First-principles data

Sn-doped Σ5 (210)[001] symmetric tilt grain boundary of bcc W, substitutional for W in the GB plane, 0.90 nm² per solute by r2SCAN (remark: this method missed its lab check) => segregation energy ΔE_seg from a bulk W substitutional site (negative if bound) -1.05 eV